Calculated properties

Q: What does transition-state theory on r²SCAN-D4//PBE0-D3(BJ) with Lindemann falloff give for the gas-phase reaction SiF3CH3 → CH3F + SiF2 (remark: the same calculation in ωB97M-V missed its lab check on main-group rates)?
A: The log10 of the rate constant in s⁻¹ at 300 °C in 100 Pa of N2 is -31.3.